Calculated properties

At the the study of adsorption in HSE06 (starting from r²SCAN's structures) level, the (012) surface of NiPt3Si4 [P21/m] shows a H adsorption energy (HSE06) of -0.87 eV, an E_ads of CH3 (HSE06) of -0.57 eV and a HSE06 adsorption energy difference E_ads(H) − E_ads(CH3) of -0.29 eV.
According to r²SCAN+rVV10, K2GeTe4 [P2_1/c] has a calculated density of 4.26 g/cc, an energy relative to competing phases of 5 meV/atom and an atomization energy per atom of 2.92 eV per atom. In the lab, K2GeTe4 (monoclinic) shows a density of 4.19 g/cm³ (X-ray density from lattice parameters).
According to r²SCAN+rVV10, Sc2InSe [P6_3/mmc] has a V/N of 22 Å3/atom.
At the r²SCAN+rVV10 level, Tb32CuPo31 [Pm-3m] shows a V/N of 31 Å3/atom.